AgHfS4Sc (Imma) | DFT-r2SCAN | theoretical minimum direct band gap with spin-orbit coupling 0.97 eV